non-crystalline InGaZnO4, In atom (neighbours O at 2.05, 2.11, 2.22, 2.25, 2.27 and 2.61 Å; nearest metal Zn at 3.04 Å; 2.66 Å from the defect) at interstitial H (charge +1; as a hydroxyl; nearest metals Ga at 2.4 Å, In at 2.5 Å, In at 2.7 Å, In at 2.9 Å and In at 3.0 Å) by HSE06 on r2SCAN geometries (remark: such values missed their lab check, which had only other elements; a learned potential made the glass) -> quadrupole coupling constant C_Q of ¹¹⁵In -358 MHz, η_Q 0.13
non-crystalline In2O3, In atom (bonded to 4 O at 2.05 to 2.12 Å), quenched sample no. 1, free of defects by LAK on r2SCAN geometries (remark: such values missed their lab check, which had only other elements; a learned potential made the glass) -> quadrupole coupling constant C_Q of ¹¹⁵In 185 MHz
amorphous mixed oxide of indium, gallium and zinc in the atomic proportions 5:1:3, In atom (bonded to 6 O; to 5 O without the defect; 3.03 Å from the defect) at interstitial H (charge -1; as a hydroxyl; nearest metals In at 2.4 Å, In at 2.6 Å, In at 2.6 Å, Ga at 2.7 Å and In at 3.0 Å) by DFT (r2SCAN) (remark: such values missed their lab check, which had only other elements; a learned potential made the glass; the structure isn't a minimum in HSE06; it may ionize in a larger cell; metals trap two of the electrons, and in HSE06 such forms are almost never as stable as charge +1) -> quadrupole coupling constant C_Q of ¹¹⁵In 348 MHz, η_Q 0.43
amorphous mixed oxide of indium, gallium and zinc in the atomic proportions 2:1:1, In atom (bonded to 6 O; 3.85 Å from the defect) at interstitial H (charge -1; as H on metal; nearest metals In at 1.8 Å, Zn at 2.0 Å, In at 2.8 Å, In at 2.9 Å and Ga at 2.9 Å) by DFT (r2SCAN) (remark: such values missed their lab check, which had only other elements; a learned potential made the glass; usually not the lowest form at this charge) -> quadrupole coupling constant C_Q of ¹¹⁵In 204 MHz, η_Q 0.66
amorphous In-Ga oxide (In:Ga = 1:1), In atom (bonded to 5 O; to 6 O without the defect; 2.50 Å from the defect) at an O vacancy (charge 0; the missing O was bonded to 3 In and 1 Ga; nearest metals Ga at 1.8 Å, In at 1.8 Å, In at 2.2 Å, In at 2.5 Å and Ga at 3.3 Å) by HSE06 on r2SCAN geometries (remark: such values missed their lab check, which had only other elements; a learned potential made the glass) -> quadrupole coupling constant C_Q of ¹¹⁵In -57 MHz
amorphous mixed oxide of indium, gallium and zinc in the atomic proportions 1:1:4, In atom (bonded to 5 O at 2.06 to 2.38 Å), quenched sample no. 1, free of defects by DFT (r2SCAN) (remark: such values missed their lab check, which had only other elements; a learned potential made the glass) -> quadrupole coupling constant C_Q of ¹¹⁵In 156 MHz, η_Q 0.27
amorphous mixed oxide of indium, gallium and zinc in the atomic proportions 5:1:6, In atom (bonded to 6 O at 2.10 to 2.29 Å), quenched sample no. 4, free of defects by r2SCAN with semicore states (remark: such values missed their lab check, which had only other elements; a learned potential made the glass) -> quadrupole coupling constant C_Q of ¹¹⁵In 144 MHz
amorphous mixed oxide of indium, gallium and zinc in the atomic proportions 4:2:3, In atom (bonded to 6 O; 3.52 Å from the defect) at interstitial H (charge -1; as a hydroxyl; nearest metals Zn at 2.4 Å, Ga at 2.5 Å, Zn at 3.0 Å, In at 3.2 Å and Ga at 3.3 Å) by LAK on r2SCAN geometries (remark: such values missed their lab check, which had only other elements; a learned potential made the glass; it may ionize in a larger cell; metals trap two of the electrons, and in HSE06 such forms are almost never as stable as charge +1; includes a lasting rearrangement of the glass) -> quadrupole coupling constant C_Q of ¹¹⁵In -340 MHz
amorphous In-Ga-Zn oxide (In:Ga:Zn = 3:1:1), In atom (bonded to 5 O; 2.63 Å from the defect) at an O vacancy (charge +2; the missing O was bonded to 2 In and 1 Zn; nearest metals In at 2.6 Å, In at 2.6 Å, Zn at 2.9 Å, Ga at 3.1 Å and In at 3.5 Å) by LAK on r2SCAN geometries (remark: such values missed their lab check, which had only other elements; a learned potential made the glass; includes a lasting rearrangement of the glass) -> quadrupole coupling constant C_Q of ¹¹⁵In 409 MHz
amorphous mixed oxide of indium, gallium and zinc in the atomic proportions 3:1:2, In atom (bonded to 4 O at 1.99 to 2.17 Å), quenched sample no. 4, free of defects by DFT (r2SCAN) (remark: such values missed their lab check, which had only other elements; a learned potential made the glass) -> quadrupole coupling constant C_Q of ¹¹⁵In -358 MHz, η_Q 0.44
amorphous In-Ga-Zn oxide (In:Ga:Zn = 4:1:1), In atom (bonded to 5 O at 2.06 to 2.21 Å), defect-free, quenched sample 1 by DFT (r2SCAN) (remark: such values missed their lab check, which had only other elements; a learned potential made the glass) -> quadrupole coupling constant C_Q of ¹¹⁵In -251 MHz, η_Q 0.35
amorphous ternary oxide containing indium and zinc in a mole ratio of 1 to 3, In atom (bonded to 5 O at 2.07 to 2.22 Å), quenched sample no. 1, free of defects by LAK on r2SCAN geometries (remark: such values missed their lab check, which had only other elements; a learned potential made the glass) -> quadrupole coupling constant C_Q of ¹¹⁵In -151 MHz